Simulation summary

## Ti3CrN4 (space group R-3m), (11-20) surface, 5.9 Å film
DFT (PBEsol) results
remark: doubtful
work function: 3.64 eV

## TaW5Mo (space group Fmm2)
EAM (force field) results
remark: without LO-TO splitting
highest zone-center phonon frequency: 254 cm-1

## tetragonal Zr5NbCN5 (space group P4/mmm), neutral Zr vacancy defect (Vac_{Zr}) (next to 1 C and 5 N), 48-atom cell
r2SCAN meta-GGA results
density of states within about 0.4 eV of the Fermi level: 0.275 states/eV per atom

## orthorhombic Hf3Co (space group Cmcm), neutral Co vacancy defect (Vac_{Co}), 24-atom cell, Co-rich
r2SCAN+rVV10 results
formation energy: 1.42 eV